First-principles data

| crystal | system | method | shortest nonbonded H···Cl distance between adsorbate H and surface Cl [Å] |
|---|---|---|---|
| SiHMe3 adsorbed on Si(111), with one Cl on each top Si atom | associative (non-dissociative) adsorption at 0.87 nm⁻² | r²SCAN+rVV10 | 2.93 |